* Ba$_{2}$ZnP$_{2}$ (space group Ibam, No. 72), temperature: 300: Boltzmann equation in PET-MAD, on a structure that the potential relaxed and DFT didn't share of the lattice thermal conductivity that is tunnelling between modes at 300 K by the Boltzmann equation in a learned potential 6 %, share of the heat-carrying phonons' scattering that is by four-phonon collisions at 300 K by the Boltzmann equation in a learned potential 6 %, free path beyond which half of the heat is carried at 300 K by the Boltzmann equation in a learned potential 26.6 nm
* SrAgAs (space group P6$_{3}$/mmc, No. 194): HSE06 computed band gap 0.43 eV
* KLiNb2O6 (space group R3): r²SCAN net moment 0.00 μB/atom
* AgGaSiSe$_{4}$ (space group I$\bar{4}$, No. 82): r²SCAN volume 24.8 Å³/atom
* CsBiOBr$_{2}$ (space group P4/mmm, No. 123): rev-vdW-DF2 density 5.46 g/cm³, energy above competing phases 272 meV/atom, states at Fermi level 0.07 per eV per atom
* NiTe$_{2}$ (space group Pa$\bar{3}$, No. 205): PBEsol energy of formation -0.23 eV/atom; vs observed: NiTe2 (P-3m1): formation enthalpy -21 kcal/mol, or -0.304 eV/atom (298 K)
* AgIO$_{3}$ (space group Pbca, No. 61), orbitals: Ag I O: r2SCAN+D4 share of O p at the bottom of a free layer's empty states 19 %
* KTa$_{2}$S$_{4}$ (space group Pmm2, No. 25): r²SCAN volume 22.4 Å³/atom
* t-ZrO$_{2}$: r²SCAN energy of formation -3.71 eV/atom; vs observed: ZrO2 (phase not stated): formation enthalpy -1100 kJ/mol (293 K)
* TeBr$_{2}$Cl$_{2}$ (space group P2/c, No. 13), gap: G0W0, wavelength: 589, thickness: 500: r2SCAN+rVV10 computed Kane energy of the transition across the least direct gap 1.83 eV
* Ag$_{2}$ZnF$_{4}$ (space group I4/mmm, No. 139): HSE06 computed least direct gap 3.49 eV
* CrIr (space group P4/mmm, No. 123): r²SCAN energy of formation -0.24 eV/atom
* InTi4N3 (space group P63/mmc): r²SCAN energy of formation -1.59 eV/atom
* Mo$_{2}$Se$_{3}$S (space group P$\bar{6}$m2, No. 187): r2SCAN, of the electrons alone, at long wavelengths birefringence 1.665, refractive index 3.310
* Rb$_{2}$OTe (space group Cmc2$_{1}$, No. 36): r²SCAN energy of formation -1.42 eV/atom
* Mg(ClO$_{2}$)$_{2}$ (space group P$\bar{1}$, No. 2): derived from perturbation theory for the dielectric response (r2SCAN) birefringence within the layers 0.243